compound & space group & system & functional & remark & formation energy [eV per atom] & expt. \\
\hline
TaNbW2S8 & Pmm2 & - & PBE+D3(BJ) & - & -1.1 & - \\
Al2GaInN12Sc8 & P-1 & - & DFT (r2SCAN) & - & -1.6 & - \\
alpha-AgF2 & Pbca & - & PET-MAD-S 1.6 (machine-learned potential) & doubtful: it includes the strain energy of another functional's geometry & -1.3 & formation enthalpy = -370 kJ/mol (298 K) \\
HfN5Ti2Zr2 & R-3m & - & PET-MAD-S 1.6 (machine-learned potential) & - & -1.9 & - \\
Na2TaNbO6 & R3 & - & DFT (PBE) & - & -2.6 & - \\
BiF2N2Sb & C2/c & 2D form, number of layers: 1 & r2SCAN+D3(BJ)+SOC & doubtful: it includes the strain energy of another functional's geometry & -0.7 & - \\
ordered NiGe0.25Si0.75 & Pmm2 & - & PET-OMat-S (machine-learned potential) & - & -0.4 & - \\
B2 MgSc & Pm-3m & - & DFT (r2SCAN) & - & -0.1 & - \\
CaO6SrTi2 & I-42m & - & DFT (r2SCAN) & - & -3.5 & - \\
AsTeTi & Immm & - & DFT (PBEsol) & - & -0.8 & - \\
NbO8Sc2Ta & P1 & - & DFT (PBEsol) & - & -3.2 & - \\
Cu2Sb-type AlGeMn & P4/nmm & - & DFT (r2SCAN) & doubtful: it includes the strain energy of another functional's geometry & -0.2 & - \\
theta-Al2O3 & - & - & DFT (PBEsol) & - & -3.0 & Al2O3 (Cr2O3 type, R-3c): formation enthalpy = -1674 kJ/mol (298 K) \\
ilmenite MgO3Sn & - & - & DFT-LDA & doubtful: it includes the strain energy of another functional's geometry & -2.4 & - \\
Cl6PbRb2Sn & P4/m & - & PET-OMat-S (machine-learned potential) & - & -1.6 & - \\
Ba2O6SnTi & P4/mmm & - & DFT (PBE) & doubtful: it includes the strain energy of another functional's geometry & -2.6 & - \\
ordered Si2.5Ge0.5N4 & Pm & - & DFT (r2SCAN) & doubtful: it includes the strain energy of another functional's geometry & -1.1 & - \\
KNaNbO6Ta & Pmmm & - & AM05 & - & -2.5 & - \\
Ti4Si3Ge & P2/m & - & PET-OMat-S (machine-learned potential) & - & -0.5 & - \\
NbO4Ti & Cmmm & - & DFT (PBEsol) & doubtful: it includes the strain energy of another functional's geometry & -2.9 & - \\
AgLa3S7Si & P63 & - & DFT (PBEsol) & - & -1.7 & - \\
PbSb2Te4 & R-3m & 2D form, number of layers: 1 & PET-OMat-S (machine-learned potential) & doubtful: it includes the strain energy of another functional's geometry & -0.2 & - \\
Ag4MgSc3 & Im-3m & - & DFT (PBEsol) & doubtful: it includes the strain energy of another functional's geometry & -0.3 & - \\
GeO7Sc2Si & Cm & - & SevenNet-0 (machine-learned potential) & - & -2.9 & - \\